Calculated properties

## GaSb, copper in an interstitial position (Cu_i), charge state +1
DFT-r2SCAN results
on-site spring constant k_min of copper in the most compliant direction: 0.9 eV/Å²
intermediate principal on-site spring constant k_mid of copper: 4.3 eV/Å²
Cu self-force constant along the stiffest principal axis: 4.3 eV/Å²